{"formula": "reaction MoH2Cp2* → MoHCp2* + H* on Mo(321) precovered with 10.8 NH per nm²", "case": "surface cell area 1.67 nm²", "xc": "optB88-vdW//rev-vdW-DF2", "remark": "the same calculation in rev-vdW-DF2 missed its lab check on clean surfaces' barriers; no saddle, as the path falls straight to the products", "highest energy on the proposed pathway, relative to the vapor-phase reactant [eV]": -0.01}
{"formula": "elementary step Ir(CH2CHCH2)(CO)3* → Ir(CH2CHCH)(CO)3* + H* on NH-covered Ir(211) with 7.7 preadsorbed NH per nm²", "case": "surface cell area 1.82 nm²", "xc": "r2SCAN+rVV10//rev-vdW-DF2", "remark": "the same calculation in rev-vdW-DF2 missed its lab check on clean surfaces' barriers; the barrier may be far too high, as the path may not begin at the reactant's lowest pose; the barrier may be far too high, as the top wasn't joined to the reactant; no saddle, as the path falls straight to the products; further bonds break past the saddle", "highest energy on the proposed pathway, relative to the vapor-phase reactant [eV]": -2.72}